Calculated properties

Within DFT-PBEsol, BaSrZnAs2 (Cmc21) is found to have a ΔEf of -0.98 eV/atom.
Within PET-OMat-S (machine-learned potential), PtCuSbS2 (Cmc21) is found to have a ΔEf of -0.37 eV/atom.